* AgBiS$_{2}$(11$\bar{2}$0) [R$\bar{3}$m, No. 166], 4.0 Å thick layer: LDA surface energy 0.47 J/m²
* PtPdSi(100) [I$\bar{4}$m2, No. 119], 6.0 Å thick layer: PBEsol (remark: doubtful) surface energy 1.46 J/m²
* BSbO$_{4}$(100) [I$\bar{4}$, No. 82], 4.8 Å thick layer: MACE-MPA-0 (machine-learned potential) surface energy 0.99 J/m²
* Ta$_{2}$W(110) [P4/mmm, No. 123], 6.9 Å thick layer: EAM (force field) surface energy 2.12 J/m²
* BaZn2P2 [I4/mmm], (100) surface, 4.0 Å film: PET-OMat-S (machine-learned potential) surface energy 0.53 J/m²
* BaMgSi [P4/nmm], (100) surface, 11.5 Å film: WC (remark: doubtful: it includes the strain energy of another functional's geometry) surface energy 0.86 J/m²
* Nb$_{4}$As$_{3}$P(010) [Cm, No. 8], 8.5 Å thick layer: r2SCAN surface energy 2.52 J/m²
* HfZrC [Pmn21], (100) surface, 5.0 Å film: LDA surface energy 2.81 J/m²
* FePtNi(11$\bar{2}$0) [P3m1, No. 156], 6.6 Å thick layer: PBEsol surface energy 2.33 J/m²
* Zr$_{3}$N$_{2}$(0001) [R$\bar{3}$c, No. 167], 7.8 Å thick layer: PET-MAD-S 1.6 (machine-learned potential) surface energy 2.58 J/m²
* AgCuO [P4322], (100) surface, 4.4 Å film: PBEsol surface energy 0.70 J/m²
* ε-Ag3Sn [Pmmn], (100) surface, 9.5 Å film: PET-MAD-S 1.6 (machine-learned potential) surface energy 0.72 J/m²
* SnGe4SeTe4 [R3m], (11-20) surface, 6.3 Å film: PBE (remark: doubtful: it includes the strain energy of another functional's geometry) surface energy 0.34 J/m²
* rutile-type RuO$_{2}$(001), 15.5 Å thick layer: r2SCAN surface energy 2.00 J/m²
* Au$_{3}$CuSn$_{4}$(100) [C2/m, No. 12], 10.8 Å thick layer: r2SCAN (remark: doubtful: it includes the strain energy of another functional's geometry) surface energy 0.90 J/m²
* MgScAlO$_{4}$(11$\bar{2}$0) [R3m, No. 160], 6.5 Å thick layer: MACE-MPA-0+D3(BJ) (machine-learned potential) surface energy 1.49 J/m²